First-principles data

Task: estimate the optPBE-vdW result for the (010) surface plane of Fe2P2O7 (iron(II) pyrophosphate) in C2/m, #12 (film thickness 4.0 Å).
Answer: valence band maximum below the vacuum level 5.3 eV

Task: estimate the GAM result for the (010) surface plane of ordered Hg0.5Zn0.5S in Cm, #8 (film thickness 7.9 Å).
Answer: valence band maximum below the vacuum level 5.9 eV

Task: estimate the r2SCAN result for the (11-20) surface plane of O6 Ra1 Sb2 in P-31m, #162 (film thickness 8.0 Å).
Answer: valence band maximum below the vacuum level 7.1 eV

Q: What does HSE06 give for the (110) surface plane of F6 Fr2 In1 Na1 in Fm-3m, #225 (film thickness 9.5 Å)?
A: The valence band maximum below the vacuum level is 8.9 eV.